{"formula": "yttrium aluminum oxide YAl3O6", "sg": "R3", "case": "uniaxial ε_[0001] = -3.6%, ε_⊥ = 0", "xc": "MACE-MPA-0 (machine-learned potential)", "lowest optical phonon frequency at Γ (imaginary shown as negative) [cm-1]": 153.6}
{"formula": "delta2-molybdenum mononitride", "case": "2.5 GPa", "xc": "DFT-PBE", "lowest optical phonon frequency at Γ (imaginary shown as negative) [cm-1]": 151.5}
{"formula": "w-BN", "sg": "P63mc", "case": "-1.2% biaxial strain in the (0001) plane", "xc": "non-SCC DFTB (tight binding)", "lowest optical phonon frequency at Γ (imaginary shown as negative) [cm-1]": 464.6}
{"formula": "AlB2-type hafnium diboride", "case": "ε_[0001] = +1.5%, uniaxial", "xc": "DFT-r2SCAN", "lowest optical phonon frequency at Γ (imaginary shown as negative) [cm-1]": 435.5}
{"formula": "yttrium gallium nitride YGaN2", "sg": "R-3m", "xc": "PET-OMat-S (machine-learned potential)", "lowest optical phonon frequency at Γ (imaginary shown as negative) [cm-1]": 76.84}
{"formula": "intermetallic MoRu2Al", "sg": "Fm-3m", "xc": "DFT-PBE", "lowest optical phonon frequency at Γ (imaginary shown as negative) [cm-1]": 152.4}
{"formula": "hexagonal trirubidium antimonide", "xc": "optB88-vdW", "lowest optical phonon frequency at Γ (imaginary shown as negative) [cm-1]": 31.11}
{"formula": "intermetallic AgSn", "sg": "P-6m2", "xc": "DFT-r2SCAN", "lowest optical phonon frequency at Γ (imaginary shown as negative) [cm-1]": 59.74}
{"formula": "chromium indium nitride Cr3InN", "sg": "Pm-3m", "xc": "MACE-MPA-0 (machine-learned potential)", "lowest optical phonon frequency at Γ (imaginary shown as negative) [cm-1]": 34.09}
{"formula": "SiGe", "sg": "P63mc", "xc": "DFT-PBEsol", "lowest optical phonon frequency at Γ (imaginary shown as negative) [cm-1]": 51.14}
{"formula": "Co2NiSi6", "sg": "I4/mmm", "case": "+1.2% biaxial strain in the (001) plane", "xc": "DFT-PBE", "lowest optical phonon frequency at Γ (imaginary shown as negative) [cm-1]": 137.2}
{"formula": "RbMg2AsSe", "sg": "I-4m2", "case": "-1.5% biaxial strain in the (001) plane, other dimensions held", "xc": "PBEsol+D3", "lowest optical phonon frequency at Γ (imaginary shown as negative) [cm-1]": 42.99}